1. trigonal HfZrCN [#156], 2/2 superlattice: GGA-PBE electronic density of states near the Fermi level (within about 0.4 eV) 0.248 states/eV per atom
2. orthorhombic ordered In0.5Ga0.5As0.5P0.5 [#25], 1/1 superlattice: HSE03 (remark: doubtful: differences from other cells or methods may come from unequal k-meshes, smearings or other settings) calculated E_g 1.09 eV